Computed values

Mo adatom (single) on Mo(110), top layer Mo_3Sb in composition / PBEsol (remark: the same calculation in r2SCAN+rVV10 missed its lab check on metal adatoms; the added element's arrangement is assumed) / ΔE_ads from the free atom (negative = exothermic): -4.886 eV